Computed values

* Ca4As3 [Pbam], Ca vacancy, site 8i at 0.09 0.74 0.27, in the growth that favours it most: r2SCAN+rVV10 with HSE06 band edges (remark: further charges may be stable) midgap formation energy 1.63 eV